α-cristobalite SiO2(101) with 4.9 single silanols per nm², reaction O-SnMe3* + NH3 → O-SnMe2(NH2)* + CH4 (co-reactant's ligand exchange; following O-H* + SnMe4 → O-SnMe3* + CH4; the grafted Sn is bonded to one O of the surface), 1.63 nm² cell by r2SCAN+rVV10 => slab HOMO energy vs. vacuum before reaction -6.98 eV, vacuum-aligned lowest empty level of the slab before the surface reaction -1.23 eV, vacuum-aligned highest occupied eigenvalue of the slab in the final state without any gas-phase product -6.65 eV, lowest unoccupied orbital energy of the slab on the vacuum scale after the step, once any gaseous product has left -1.03 eV